DFT results

Compound, Space group, Case, Method, Calculated band gap [eV]
In2GaAlN4, P21, +3% shear strain between [100] and [010], HSE06, 1.9